First-principles data

compound  symmetry  theory  remark  ΔH_mix relative to Sb₂Te₃ (P3̄m1) and In₂Te₃ (P3̄m1) [meV/atom]
In₄Sb₂Te₉  No. 12  LDA  doubtful: it includes the strain energy of another functional's geometry  -16.31